DFT results

## the reaction CHOH* → COH* + H* on Mo/Si-terminated tetragonal MoSi2(110)
rev-vdW-DF2 results
breaking C-H bond distance at the TS: 1.48 Å
magnitude of the TS imaginary frequency with the slab atoms held fixed: 692 cm⁻¹
q_Bader(ads) at the TS: -1.47 e
ZPE correction to E_a,fwd: -0.15 eV

## *CH₃NH → *CH₃N + *H over Pt(111)
RPBE//rev-vdW-DF2 results
barrier height from the adsorbed reactant to the transition state: 1.18 eV

## initially bare Si(100), with buckled dimers (p(2×2)), then modified (added Cl: 8.5 per nm²), recoil ejection of Cl from the surface, kick along the outward normal to the Cl atom, which has 1 Cl-Si bond to the surface and is outermost, 1.18 nm² cell at 0 K, one trajectory after a recoil of 4.509 eV, the departing fragment being the kicked atoms with any ligands that hung on them, less any that have broken away
r2SCAN molecular dynamics results
remark: may be off, as the trajectory didn't conserve energy well
backward pull on the departing fragment at 306.46 fs: 2.09 eV/Å

## amorphous In-Ga oxide (In:Ga = 1:1), O atom (bonded to 2 In and 1 Ga; to 1 In and 2 Ga without the defect; 2.55 Å from the defect) at an O vacancy holding one H (charge +1; as H on metal; the missing O was bonded to 3 In and 1 Ga; nearest metals In at 2.5 Å, In at 2.5 Å, In at 2.7 Å, Ga at 2.7 Å and In at 3.0 Å)
r2SCAN meta-GGA results
remark: not checked against measurements; a learned potential made the glass; includes a lasting rearrangement of the glass; without the cell's charged background, about 0.2 eV higher per unit of positive charge; with the core hole its sign may differ
O 1s binding energy shift without final-state effects, relative to the O average in the defect-free film: -0.06 eV
initial-state O 1s core-level shift (CLS) from the same atom's binding energy in the pristine structure: 0.20 eV

## monoclinic ZrO2 in P21/c, Al on Zr's site next to Al on Zr's site, in its lowest form at each charge
HSE06 hybrid DFT results
remark: not checked against measurements
hydrostatic strain-induced shift in formation energy for charge state q = -2 at ΔV/V = -1.5%, with E_F at the valence band maximum: -111 meV
hydrostatic strain-induced shift in formation energy for charge state q = -2 at ΔV/V = +1.5%, with E_F at the valence band maximum: 141 meV
change in defect formation energy at -2% biaxial strain in the (001) plane for charge state -2, with the Fermi level at the VBM: -460 meV
change in defect formation energy at +2% biaxial strain in the (001) plane for charge state -2, with the Fermi level at the VBM: 341 meV
formation energy relative to the unstrained crystal at -1% strain under [100] uniaxial stress, charge -2, Fermi energy at the valence band edge: 17 meV
formation energy relative to the unstrained crystal at +1% strain under [100] uniaxial stress, charge -2, Fermi energy at the valence band edge: -6 meV

## rearranged form of fluorinated β-Ga2O3(010), with terminal F and bridging F, recoil ejection of O from the surface, one trajectory with 11.9 eV imparted along the outward normal to O lying 3.01 Å below the uppermost atom and held to the surface by 4 O-Ga bonds, 1.37 nm² surface cell at 0 K
r2SCAN molecular dynamics results
net upward shift of the oxygen atom 4.58 fs into the trajectory: 0.54 Å
net upward shift of the oxygen atom 9.69 fs into the trajectory: 1.06 Å
net upward shift of the oxygen atom 15.37 fs into the trajectory: 1.53 Å
net upward shift of the oxygen atom 23.47 fs into the trajectory: 2.03 Å
net upward shift of the oxygen atom 34 fs into the trajectory: 2.52 Å
net upward shift of the oxygen atom 47.88 fs into the trajectory: 3.06 Å

## Si₄O₅N₂-on-silicon system with (001) substrate orientation, Si atom (bonded to 1 N at 1.87 Å and 3 Si at 2.42 to 2.45 Å; bonded to the added N; 1.8 Å into the Si from the interface) at a Si dangling bond (backed by three Si, a centre of the Pb family) with N in place of the Si (charge 0; 0.8 Å into the Si from the interface) in a stack
HSE06 ΔSCF results
remark: atoms' shifts narrowly missed their lab check; one small model of the interface; the frozen core made Si's shifts 12% too large in test molecules
Si 2p binding energy shift with respect to the average in the interior of defect-free silicon: 1.07 eV

## zirconium boride ZrB₂ in P6/mmm, vacancy-assisted silver migration, Zr-site substitutional–vacancy pair, vacancy also on the Zr site
r2SCAN meta-GGA results
remark: this method missed its lab check; may not be converged with the cell's size
activation energy of diffusion at a fixed vacancy concentration: 4.62 eV

## hydroxylated α-Al2O3(0001), with 15.3 bridging OH per nm², N atom (in NH; bonded to H, and to O of the surface; donating an H bond to O) of reacted atomic N (turned into NH (with H from the slab, on O)), coverage 0.73 per nm²
HSE06 ΔSCF on r2SCAN+rVV10 geometries results
remark: not checked against measurements; other products may be lower; less sure, as electrons probably drifted into a level that the hole pulls down; about the mean of a spin-split line
nitrogen 1s core-electron binding energy shift (ΔCEBE) from N bonded to 3 H in gaseous NH₃: -1.57 eV

## hexagonal La₂O₃, silicon–vacancy complex (Si_La–V_O), charge +2, at a 6-fold site of O, C1 but nearly Cs symmetry, local vibrational mode: the 3rd highest of 4, mostly of atoms other than the defect's Si
RPBE at r2SCAN's lattice results
remark: its lab check passed, but had no case like this
harmonic vibrational wavenumber: 768 cm⁻¹

## intermediate in the aqueous cleavage of the Si-O bond of Si(CH3)2-O in the ring Si(CH3)2O(SiH2O)2 (a cluster model of a low-k organosilicate) by HF2⁻, 3 further explicit waters, etchant at 1 mol/L, associative path; at this point: adduct
B3LYP-D4/C-PCM results
Si–O_LG distance (LG: leaving group): 1.715 Å
new Si–F bond length: 1.927 Å
angle between the newly formed bond and the leaving-group bond: 84 degrees

## bare GaN(10-10) surface, ordered monolayer of the carboxylic acid C12H24O3 (R-COOH → RCOO* + H*, R = 11-hydroxyundecyl, H* on a surface anion), grafting density 4.06 molecules/nm², 2 per simulation cell
BEEF-vdW on rev-vdW-DF2 geometries results
remark: this kind of calculation missed its lab check; such changes were mostly too negative
coating-induced vacuum level shift without band bending: -0.10 eV

## the hcp Ti(0001) / Al-terminated θ-CuAl2(110) junction, listed from the bottom up, matched at 3:1 surface cells, strained by up to 3%, close-packed rows parallel
r2SCAN meta-GGA results
remark: an idealized interface; a layer is distorted or partly rebuilt
interface plane spacing, Ti (lower) / CuAl₂ (upper): 0.96 Å

## wurtzite AlN in P63mc, Ga on Al's site next to a vacancy of N, charge +3, atom: N with 1 Ga at 1.86 Å and 3 Al at 1.89 to 1.93 Å, 1.9 Å from the defect
HSE06 ΔSCF on r2SCAN geometries results
remark: such values missed their lab check
change in nitrogen 1s binding energy from its perfect-crystal value: 1.75 eV

## short-circuited Au(001)/PbTiO₃(001)/Au(001) capacitor with a tetragonal P4mm film, 17 cation planes, TiO₂-terminated, fcc Au strained to the film, abrupt single-domain model, planes counted from the interface the polarization points away from
r2SCAN+rVV10 results
remark: not checked against measurements; the electrode is strained by up to 5.7%
LDOS at E_F (cation plane 7): 3e-06 per eV per cation
LDOS at E_F (cation plane 8): 1.2e-06 per eV per cation
LDOS at E_F (cation plane 9): 3.1e-06 per eV per cation
LDOS at E_F (cation plane 10): 2e-06 per eV per cation
LDOS at E_F (cation plane 11): 5.5e-05 per eV per cation
LDOS at E_F (cation plane 12): 2.5e-05 per eV per cation

## clean AlAs(001)-c(4×4)β, reaction Sb2(g) → Sb2* (adsorption of a growth species), 1.28 nm² cell
r2SCAN+rVV10 results
remark: a bond of the slab itself opens; its k-points omit Γ, so the gap may be too wide
slab HOMO before adsorption w.r.t. the vacuum level: -5.33 eV
LUMO of the slab before adsorption vs. vacuum: -4.15 eV